First-principles data

gas-phase dissociative ionization e⁻ + Ir(C5Me5)(CO) → Ir(C5Me5) + CO⁺ + 2 e⁻ / r²SCAN-D4//ωB97X-D3(BJ) (remark: not checked against measurements; a ground state's spin is unsure) / 0 K thermochemical limit for the reaction 17.08 eV
gas-phase dissociative electron attachment e⁻ + Mo(NtBu)2Br2 → Mo(NtBu)Br2⁻ + NtBu / PBE0-D3(BJ)//ωB97X-D3(BJ) (remark: not checked against measurements; the double hybrid and the other functionals disagree; a ground state's spin is unsure) / 0 K thermochemical limit for the reaction 2.72 eV
gas-phase dissociative electron attachment e⁻ + Nb(NtBu)Br3 → NbBr3 + NtBu⁻ / ωB97M-V//ωB97X-D3(BJ) (remark: not checked against measurements; the double hybrid and the other functionals disagree) / 0 K thermochemical limit for the reaction 5.19 eV
gas-phase reaction e + SnS2 → SnS + S⁺ + 2e / ωB97M-V//ωB97X-D3(BJ) (remark: not checked against measurements) / 0 K thermochemical limit for the reaction 12.74 eV
gas-phase dissociative electron attachment e⁻ + SnH(OMe)2 → SnH(OMe) + OCH3⁻ / B2GP-PLYP-D3(BJ)//ωB97X-D3(BJ) (remark: not checked against measurements) / 0 K thermochemical limit for the reaction 0.25 eV
the gas-phase dissociative electron attachment e⁻ + InMeBr → InBr + CH3⁻ / r²SCAN-D4//ωB97X-D3(BJ) (remark: not checked against measurements) / 0 K thermochemical limit for the reaction 0.73 eV
gas-phase dissociative ionization e⁻ + Me2CO → CH3C(O)CH2⁺ (rearranged) + H + 2 e⁻, parent molecule: acetone / PBE0-D3(BJ)//ωB97X-D3(BJ) / 0 K thermochemical limit for the reaction 10.82 eV
the gas-phase ion-pair formation e⁻ + Ga(Me-amd) → Ga⁺ + Me-amd⁻ + e⁻, Me-amd: N,N'-dimethylacetamidinato / r²SCAN-D4//ωB97X-D3(BJ) (remark: not checked against measurements) / 0 K thermochemical limit for the reaction 8.13 eV
gas-phase negative ion formation via e⁻ + WF5(NCO) → WF4(NCO) + F⁻ / ωB97M-V//ωB97X-D3(BJ) (remark: not checked against measurements) / 0 K thermochemical limit for the reaction 1.35 eV
gas-phase dissociative electron attachment e⁻ + AsHPh → AsPh⁻ + H / B2GP-PLYP-D3(BJ)//ωB97X-D3(BJ) (remark: not checked against measurements) / 0 K thermochemical limit for the reaction 1.59 eV
gas-phase dissociative ionization e⁻ + Ga(CH2Ph)Cl2 → GaCl2⁺ + CH2Ph + 2 e⁻ / ωB97M-V//ωB97X-D3(BJ) (remark: not checked against measurements) / 0 K thermochemical limit for the reaction 10.78 eV
gas-phase DEA channel Ru(CO)2(PF3) + e⁻ → Ru(CO)2 + PF3⁻ / r²SCAN-D4//ωB97X-D3(BJ) (remark: not checked against measurements) / 0 K thermochemical limit for the reaction 1.90 eV
electron-capture-induced dissociation of vapor-phase P(CF3) into CF3 and P⁻ / CCSD(T)//ωB97X-D3(BJ) (remark: not checked against measurements) / 0 K thermochemical limit for the reaction 1.87 eV
gas-phase ion-pair formation e⁻ + SnMe2(NH2)2 → SnMe(NH2)2⁺ + CH3⁻ + e⁻ / B2GP-PLYP-D3(BJ)//ωB97X-D3(BJ) (remark: not checked against measurements) / 0 K thermochemical limit for the reaction 9.09 eV
gas-phase ion-pair formation e⁻ + SiHMe(OEt)2 → SiH(OEt)2⁺ + CH3⁻ + e⁻ / ωB97M-V//ωB97X-D3(BJ) (remark: not checked against measurements) / 0 K thermochemical limit for the reaction 10.11 eV
Br⁻ formation from gaseous CoOBr by electron-induced ion-pair dissociation, leaving CoO⁺ / B2GP-PLYP-D3(BJ)//ωB97X-D3(BJ) (remark: not checked against measurements) / 0 K thermochemical limit for the reaction 9.00 eV
gas-phase DEA reaction Al(O)H + e⁻ → AlH⁻ + O / CCSD(T)//ωB97X-D3(BJ) (remark: not checked against measurements) / 0 K thermochemical limit for the reaction 5.01 eV
gas-phase dissociative ionization e⁻ + AsH2(OEt) → AsH2⁺ + OEt + 2 e⁻ / B2GP-PLYP-D3(BJ)//ωB97X-D3(BJ) (remark: not checked against measurements; a structure keeps a stray imaginary mode) / 0 K thermochemical limit for the reaction 12.20 eV
gas-phase DEA reaction HC3N + e⁻ → NCCC⁻ + H, parent molecule: cyanoacetylene / PBE0-D3(BJ)//ωB97X-D3(BJ) (remark: not checked against measurements) / 0 K thermochemical limit for the reaction 1.40 eV
gas-phase DEA reaction HfF4 + e⁻ → HfF3⁻ + F / B2GP-PLYP-D3(BJ)//ωB97X-D3(BJ) (remark: not checked against measurements) / 0 K thermochemical limit for the reaction 5.69 eV
H⁻ formation from gaseous WO2H2 by electron-induced ion-pair dissociation, leaving WO2H⁺ / CCSD(T)//ωB97X-D3(BJ) (remark: not checked against measurements; some of this molecule's thresholds have a large triples correction) / 0 K thermochemical limit for the reaction 11.59 eV
gas-phase dissociative electron attachment e⁻ + i-C3F7OCH3 → CH3OC(CF3)2 + F⁻, parent molecule: heptafluoroisopropyl methyl ether / ωB97M-V//ωB97X-D3(BJ) (remark: not checked against measurements) / 0 K thermochemical limit for the reaction 1.39 eV
gas-phase dissociative ionization e⁻ + GaCl(NMe2)2 → Ga(NMe2)2⁺ + Cl + 2 e⁻ / B2GP-PLYP-D3(BJ)//ωB97X-D3(BJ) (remark: not checked against measurements) / 0 K thermochemical limit for the reaction 10.68 eV
gas-phase dissociative ionization e⁻ + GaMe(NMe2) → GaMe⁺ + NMe2 + 2 e⁻ / PBE0-D3(BJ)//ωB97X-D3(BJ) (remark: not checked against measurements) / 0 K thermochemical limit for the reaction 9.26 eV
gas-phase ion-pair formation e⁻ + Cu(acac)(C2H4) → Cu(acac)⁻ + C2H4⁺ + e⁻, acac: acetylacetonato / ωB97M-V//ωB97X-D3(BJ) (remark: not checked against measurements) / 0 K thermochemical limit for the reaction 11.43 eV
the gas-phase ion-pair formation e⁻ + Si(OMe)2(OiPr) → Si(OMe)(OiPr)⁺ + OCH3⁻ + e⁻ / B2GP-PLYP-D3(BJ)//ωB97X-D3(BJ) (remark: not checked against measurements) / 0 K thermochemical limit for the reaction 9.58 eV
gas-phase dissociative ionization e⁻ + GeCl3(NHtBu) → GeCl2(NHtBu)⁺ + Cl + 2 e⁻ / PBE0-D3(BJ)//ωB97X-D3(BJ) (remark: not checked against measurements) / 0 K thermochemical limit for the reaction 11.09 eV
the gas-phase ion-pair formation e⁻ + SiH(NHtBu) → Si(NHtBu)⁺ + H⁻ + e⁻ / CCSD(T)//ωB97X-D3(BJ) (remark: not checked against measurements) / 0 K thermochemical limit for the reaction 8.78 eV
gas-phase reaction e + TiCl3Br → TiCl3 + Br⁺ + 2e / CCSD(T)//ωB97X-D3(BJ) (remark: not checked against measurements; some of this molecule's thresholds have a large triples correction) / 0 K thermochemical limit for the reaction 14.97 eV
gas-phase dissociative ionization e⁻ + AlMe(nPr) → Al(nPr)⁺ + CH3 + 2 e⁻ / CCSD(T)//ωB97X-D3(BJ) (remark: not checked against measurements) / 0 K thermochemical limit for the reaction 9.31 eV
gas-phase dissociative ionization e⁻ + GaMe2F → GaMe2⁺ + F + 2 e⁻ / CCSD(T)//ωB97X-D3(BJ) (remark: not checked against measurements) / 0 K thermochemical limit for the reaction 11.85 eV
the gas-phase dissociative ionization e⁻ + ZnH(OH) → ZnH⁺ + OH + 2 e⁻ / PBE0-D3(BJ)//ωB97X-D3(BJ) (remark: not checked against measurements) / 0 K thermochemical limit for the reaction 12.11 eV